Calculated properties

With LAK ΔSCF on r²SCAN geometries, we obtain for a Ti atom (bonded to 2 C at 2.08 to 2.09 Å, 1 O at 2.08 Å and 2 Al at 2.86 to 2.91 Å; bonded to the added O; 2.1 Å into the electrode from the electrode's other outer plane) at interstitial O (4.0 Å into the electrode from the electrode's outer plane) in a stack of a-HfO2 between two Ti3AlC(001) contacts (remark: atoms' shifts narrowly missed their lab check; one small model of the interface; the stack's own moments are left out) a change in the same atom's Ti 2p binding energy on introducing the defect of 0.21 eV.